First-principles data

| formula | system | functional | remark | energy change on passivation, atoms exchanged with H2 molecules, Fermi level at midgap of amorphous InGaZnO4 (negative if exothermic) [eV] |
|---|---|---|---|---|
| an O vacancy with added H near the interface of amorphous SiO2 on amorphous InGaZnO4 (model 2) | 6.6 Å into the amorphous InGaZnO4 from interface 1 | HISS | one site in one model; a nearby site is lower; a lower state of another sort isn't counted; a lower structure may be missing; the passivant doesn't stay bonded at the defect; includes a wider rearrangement of the stack; its depth differs with its charge; not checked against measurements | -3.81 |
| an O vacancy with added 2 H near the interface of amorphous Al2O3 on amorphous InGaZnO4 | 2.5 Å into the amorphous InGaZnO4 from interface 2 | DFT-HSE06 | one site in one model; a nearby site is lower; a lower state of another sort isn't counted; a lower structure may be missing; the passivant doesn't stay bonded at the defect; includes a wider rearrangement of the stack; an unsure charge correction; not checked against measurements | -3.49 |